When AgScO₂ (0001) deposited on Si (111), coincidence cell 3 is calculated with r2SCAN+rVV10, the shortest nearest-neighbor distance across the interface is 2.30 Å.

We ran r2SCAN+rVV10 on P4/mmm TiAlN2(001) [rock salt (100)] on Cmce Ba5Sb4(100) and found that its shortest nearest-neighbor distance across the interface is 2.82 Å and its interface dipole barrier is -2.36 eV.